Computed values

[DFT (r2SCAN)] Cd4SSeTe2 (space group Amm2, no. 38): calculated density = 5.466 g/cm³, mean distance to the closest neighbouring atom = 2.662 Å, a-axis length = 4.454 Å, length of lattice vector b = 8.908 Å, cell parameter along the c axis = 12.49 Å, mean nearest-neighbour (NN) distance of cadmium for a coordination number of 4 = 2.723 Å
[DFT (r2SCAN)] InFeVBr6 (indium iron vanadium bromide) (space group P312, no. 149) (remark: not the ground state): calculated density = 4.363 g/cm³, mean distance to the closest neighbouring atom = 2.653 Å, a-axis length = 6.722 Å, cell parameter along the c axis = 6.818 Å, Fe-site bond length averaged over the 6 nearest neighbours = 2.598 Å
[DFT (r2SCAN)] NbPt2 intermetallic (space group Fd-3m, no. 227): calculated density = 16.19 g/cm³, mean distance to the closest neighbouring atom = 2.746 Å, a-axis length = 7.345 Å, Pt-site bond length averaged over the 6 nearest neighbours = 2.597 Å
[hybrid DFT (HSE06)] Hg2Cd3S4Se (space group R3m, no. 160): calculated density = 5.959 g/cm³, mean distance to the closest neighbouring atom = 2.565 Å, a-axis length = 4.208 Å, cell parameter along the c axis = 51.55 Å, Hg-site bond length averaged over the 4 nearest neighbours = 2.570 Å
[DFT (r2SCAN)] VTaC2 (vanadium tantalum carbide) (space group R-3m, no. 166): calculated density = 10.54 g/cm³, mean distance to the closest neighbouring atom = 2.144 Å, a-axis length = 3.068 Å, cell parameter along the c axis = 14.84 Å, V-site bond length averaged over the 6 nearest neighbours = 2.128 Å
[r²SCAN+rVV10] Ti2SSe2Te (space group P3m1, no. 156): calculated density = 5.042 g/cm³, mean distance to the closest neighbouring atom = 2.540 Å, a-axis length = 3.556 Å, cell parameter along the c axis = 12.43 Å, Ti-site bond length averaged over the 6 nearest neighbours = 2.574 Å
[DFT (r2SCAN)] CaMgSi2P4 (space group I-4): calculated density = 2.389 g/cm³, mean distance to the closest neighbouring atom = 2.354 Å, a-axis length = 6.257 Å, cell parameter along the c axis = 8.681 Å, mean nearest-neighbour (NN) distance of magnesium for a coordination number of 4 = 2.646 Å, mean nearest-neighbour (NN) distance of calcium for a coordination number of 4 = 2.819 Å
[DFT (r2SCAN)] W2MoSi (tungsten molybdenum silicide) (space group Ama2, no. 40): calculated density = 13.85 g/cm³, mean distance to the closest neighbouring atom = 2.520 Å, a-axis length = 4.926 Å, length of lattice vector b = 6.920 Å, cell parameter along the c axis = 6.920 Å, W-site bond length averaged over the 14 nearest neighbours = 2.849 Å
[hybrid DFT (HSE06)] Cd4HgSSe4 (space group R3m, no. 160): calculated density = 5.845 g/cm³, mean distance to the closest neighbouring atom = 2.627 Å, a-axis length = 4.313 Å, cell parameter along the c axis = 52.82 Å, Cd-site bond length averaged over the 4 nearest neighbours = 2.637 Å
[DFT (r2SCAN)] In3BP3Sb (space group Amm2, no. 38): calculated density = 4.979 g/cm³, mean distance to the closest neighbouring atom = 2.307 Å, a-axis length = 4.062 Å, length of lattice vector b = 8.055 Å, cell parameter along the c axis = 11.62 Å, In-site bond length averaged over the 4 nearest neighbours = 2.587 Å
[DFT (r2SCAN)] Li2KSbS4 (space group I-42m, no. 121): calculated density = 2.619 g/cm³, mean distance to the closest neighbouring atom = 2.494 Å, a-axis length = 6.724 Å, cell parameter along the c axis = 8.497 Å, mean nearest-neighbour (NN) distance of sulfur for a coordination number of 3 = 2.475 Å
[DFT (r2SCAN)] AgNiP (silver nickel phosphide) (space group I4/mmm, no. 139): calculated density = 7.671 g/cm³, mean distance to the closest neighbouring atom = 2.370 Å, a-axis length = 3.802 Å, cell parameter along the c axis = 11.83 Å, Ag-site bond length averaged over the 9 nearest neighbours = 2.794 Å